Task: estimate the DFT-r2SCAN result for a (11-20)-oriented surface of CaSb (R3m) (9.7 Å film) (remark: doubtful: the gap is so narrow that the bands may be crossed or inverted).
Answer: calculated minimum direct band gap 0.135 eV

Task: estimate the PBEsol+D3(BJ) result for the point defect V_H^{0} (3-fold site) in CsHP (P1) (36-atom cell) (remark: doubtful).
Answer: calculated largest energy gap near the Fermi level 0.681 eV